Compound & Symmetry & System & Functional & Remark & Result \\
\hline
(100) NbPd₂ surface & I4/mmm & 6.7 Å thick film & HSE06 & - & DOS near E_F (about ±0.2 eV) 0.678 states/eV per atom \\
BaRuIrAs₂ & I4̄m2 & - & HSE06 & - & DOS near E_F (about ±0.2 eV) 0.343 states/eV per atom \\
(110) Ta₂MoPd surface & P4/mmm & 9.1 Å thick film & r²SCAN & doubtful & DOS near E_F (about ±0.2 eV) 0.656 states/eV per atom \\
MnCoTe₂ & P4̄m2 & freestanding sheet, N = 2 layers & LDA & doubtful & DOS near E_F (about ±0.2 eV) 1.140 states/eV per atom; spin polarization near the Fermi level 7.11 %; largest local spin magnetic moment μ_spin 2.801 Bohr magnetons \\